compound  space group  system  theory  remark  result  measured
Mn3O4  I41/amd  neutral Mn vacancy (site 2 of 2), 28-atom cell  PBEsol  doubtful: the moment doesn't fit the electron count, so bands are partly filled on this k-mesh  net μ_spin per cell 3.918 μ_B; largest on-site spin moment 3.617 μ_B  -
Ti3Te4  C2/m  (001) surface, 18.6 Å film  PBE  -  γ_surf 0.91 J/m²  -
AlIn2Sc3N6  P4mm  neutral Sc vacancy (site 2 of 3), 48-atom cell, from the pure elements  r2SCAN  -  defect formation energy 8.90 eV  -
TiO2  P6222  (11-20) surface, 6.7 Å film  r2SCAN  -  valence band maximum below the vacuum level 7.16 eV  TiO2 (anatase, I41/amd): ionisation energy = 7.3 eV (valence band maximum relative to vacuum)